Calculated properties

When Al₂CuTi(112̄0) (R3̄m, no. 166) (7.1 Å film) is calculated with r²SCAN, the DOS within ~0.2 eV of EF is 0.737 states/eV per atom. When the (100) surface of FeCo5Zn2 (I4/mmm) (3.9 Å film) is calculated with GGA-PBEsol, the DOS within ~0.2 eV of EF is 1.118 states/eV per atom, the near-EF spin polarization is -72.72 % and the largest on-site spin moment is 2.853 Bohr magnetons. We ran GGA-PBEsol on RuTi₂W(1 1 0) (P4/mmm, no. 123) (4.3 Å film) and found that its DOS within ~0.2 eV of EF is 1.254 states/eV per atom. We ran rev-vdW-DF2 on a 2D sheet of SiTe (R3̄m, no. 166) (2 layers) and found that its DOS within ~0.2 eV of EF is 0.121 states/eV per atom. When FeSc₄Te(0 1 0) (C2/c, no. 15) (12.1 Å film) is calculated with r²SCAN, the DOS within ~0.2 eV of EF is 1.058 states/eV per atom. We ran vdW-DF-cx on ZrIrAs (Imm2) and found that its DOS within ~0.2 eV of EF is 0.390 states/eV per atom. When the (110) surface of Sc2CoGa (Fm-3m) (6.8 Å film) is calculated with r²SCAN (remark: not the ground state), the DOS within ~0.2 eV of EF is 0.643 states/eV per atom, the near-EF spin polarization is 0.48 % and the largest on-site spin moment is 1.645 Bohr magnetons. When CuRhSe₄(1 0 0) (P2/m, no. 10) (19.2 Å film) is calculated with HSE, the DOS within ~0.2 eV of EF is 0.339 states/eV per atom. When CrB-type GeY(1 0 0) (8.5 Å film) is calculated with HSE, the DOS within ~0.2 eV of EF is 0.609 states/eV per atom. When Al₃PtRu₄Ti₂(112̄0) (R3m, no. 160) (4.3 Å film) is calculated with GGA-PBEsol, the DOS within ~0.2 eV of EF is 0.840 states/eV per atom. We ran GGA-PBEsol on a thin (112̄0)-oriented layer of NiSi₂Sr (about 10 Å thick (on the ordered crystal's own axes)) (remark: doubtful) and found that its DOS within ~0.2 eV of EF is 0.502 states/eV per atom. When AsSc₄Se₄(0 0 1) (I4/m, no. 87) (10.8 Å film) is calculated with GGA-PBEsol, the DOS within ~0.2 eV of EF is 0.263 states/eV per atom. When a thin (0001)-oriented layer of Rh₂Sc₃ (about 11 Å thick, with Lu for the outermost Sc) is calculated with GGA-PBEsol, the DOS within ~0.2 eV of EF is 0.726 states/eV per atom. We ran HSE on CoNi₂PtSi₅(112̄0) (P3m1, no. 156) (7.5 Å film) and found that its DOS within ~0.2 eV of EF is 0.284 states/eV per atom. We ran HSE12s on Cu₂ZnZr(1 1 0) (Fm3̄m, no. 225) (8.7 Å film) and found that its DOS within ~0.2 eV of EF is 0.298 states/eV per atom. When TaPt5 (Cmmm) is calculated with HSE12, the DOS within ~0.2 eV of EF is 0.492 states/eV per atom.